* NiSi in Pnma, interstitial I diffusion, at the energy minimum I displaces one Si atom and sits on its lattice site: RPBE on rescaled r2SCAN geometries (remark: not checked against measurements; the lowest interstitial has a host atom off its site, which may take a high barrier to reach; the small cell strains the interstitial, raising its energy; the small cell strains the saddle, raising its energy) migration energy for three-dimensional diffusion excluding zero-point energy 2.07 eV, 3D diffusion barrier with r2SCAN zero-point correction 2.05 eV
* IrAl in Pm-3m, interstitial He diffusion: PBEsol on rescaled r2SCAN geometries (remark: not checked against measurements; the real crystal is probably full of vacancies, unlike this ideal one) migration energy for three-dimensional diffusion excluding zero-point energy 0.88 eV, 3D diffusion barrier with r2SCAN zero-point correction 0.81 eV
* Ni2Al3 in P-3m1, interstitial F diffusion: r²SCAN (remark: not checked against measurements; one hop wasn't confirmed by a DFT saddle, so a barrier may be higher; reaching this path from the most stable site may cost more) migration energy for three-dimensional diffusion excluding zero-point energy 3.50 eV, Em (3D diffusion, with ZPE) 3.49 eV
* Pd2Si in P-62m, interstitial Cl diffusion, path involves Pd kick-out, forming Cl_Pd: PBEsol on rescaled r2SCAN geometries (remark: not checked against measurements; the whole cell distorts at a saddle, so it may depend much on the cell's size; the small cell strains the saddle, raising its energy; one hop wasn't confirmed by a DFT saddle, so a barrier may be higher; a lower path may have been missed) migration energy for three-dimensional diffusion excluding zero-point energy 2.28 eV, 3D diffusion barrier with r2SCAN zero-point correction 2.28 eV
* Co in P63/mmc, interstitial He diffusion, spin-polarized, FM order: RPBE (remark: not checked against measurements) migration energy for three-dimensional diffusion excluding zero-point energy 0.15 eV, Em (3D diffusion, with ZPE) 0.13 eV